DFT results

Al$_5$W (space group R32, rhombohedral) by PBEsol+SOC -> N(E) within ~0.2 eV of E$_F$ 0.266 states/eV per atom
InTi$_2$Si (space group P4/mmm, tetragonal) by DFT (PBEsol) -> N(E) within ~0.2 eV of E$_F$ 0.573 states/eV per atom, shear modulus (VRH average) 48.67 GPa, polycrystalline Young's modulus (Hill) 129.0 GPa, elastic stiffness coefficient c$_{11}$ 220.5 GPa, elastic stiffness coefficient c$_{12}$ 68.85 GPa, elastic stiffness coefficient c$_{13}$ 78.12 GPa
VSnAsO$_6$ (space group P312, trigonal) by BLYP (remark: not the ground state) -> N(E) within ~0.2 eV of E$_F$ 0.403 states/eV per atom, spin polarisation in the vicinity of the Fermi level 93.03 %, maximum spin magnetic moment on a single atom 1.315 μ_B
CuBaGe$_3$ (space group I4mm, tetragonal), constrained to the BaAuGe$_3$ lattice by DFT (PBEsol) -> N(E) within ~0.2 eV of E$_F$ 0.271 states/eV per atom